DFT results

Within r²SCAN+rVV10 with HSE06 band edges, monolayer WSSe (S side down) on In(001) (remark: this method failed a lab check: a barrier's change between two contacts, against spectra) is found to have an n-type SBH of 0.37 eV and a p-type SBH of 1.56 eV. Within r²SCAN+rVV10 with HSE06 band edges, ZrSiS (001)/BaSrTi2O6 (110) [perovskite (100)] (remark: this method failed a lab check: a barrier's change between two metals on one substrate) is found to have an n-type SBH of 1.01 eV and a p-type SBH of 2.29 eV.